DFT results

| compound | symmetry | case | theory | result |
|---|---|---|---|---|
| La6WO12 | R-3 | (0001) surface, ending in 3 O over 3 O and 3 La | DFT-r2SCAN | filled surface states above valence top 0.23 eV; tensile surface stress averaged over directions 1.3 N/m |
| hexagonal AlErZn(10-12) surface | P6_3/mmc | top layer ZnAl, then 2 Er | DFT-r2SCAN | outer atoms move out from slab middle (Al) -0.30 Å; outer atoms move out from slab middle (Zn) -0.42 Å |